Simulation summary

Within DFT (PBEsol), CdPbHg₂Zn₂S₆ (P1) is found to have an average volume per atom of 21.0 Å³/atom.
Within DFT (r2SCAN), Pt₂CoNi₄Al₇ (Pm) is found to have an average volume per atom of 12.5 Å³/atom.
Within MACE-MPA-0 (machine-learned potential), FePt₄ (I4/m) is found to have an average volume per atom of 15.1 Å³/atom.
Within SevenNet-0 (machine-learned potential), MgYRh (Pnma) is found to have an average volume per atom of 21.0 Å³/atom.
Within hybrid DFT (HSE06), In3Ga2P2As3 (Cm) is found to have an average volume per atom of 25.2 Å³/atom.
Ga₄P₃Bi (P-43m) was studied in SG4, where its average volume per atom equals 22.4 Å³/atom.
Ca3Zn2Ge4 (C2/m) was studied in r2SCAN+D3(BJ), where its average volume per atom equals 20.7 Å³/atom.
MnFeCo₃Ni₃ (C2/m) was studied in DFT (PBEsol), where its average volume per atom equals 10.6 Å³/atom.